rhombohedral MgCd2Zn2Se5 in R3m, no. 160 / MACE-MPA-0 (machine-learned potential) / stiffness matrix element C44 13.97 GPa / Hill-averaged Poisson ratio 0.335 / polycrystalline P-wave velocity 3.784 km s⁻¹ / S-wave velocity of the polycrystalline material 1.886 km s⁻¹ / Debye temperature (elastic) 210.2 K